First-principles data

amorphous SiO2 on amorphous InGaZnO4 (model 2), In atom (bonded to 6 O at 2.11 to 2.48 Å; 3.6 Å from the defect's centre; 0.3 Å into the amorphous InGaZnO4 from the interface) at an O vacancy with added H (charge +3; 0.6 Å into the amorphous InGaZnO4 from the interface) in a stack by HSE06 (remark: one small model of the interface; includes a wider rearrangement of the stack; atoms move off their sites; the passivant doesn't stay bonded at the defect) -> IAO-derived net atomic charge q(In) in the ground state 1.24 e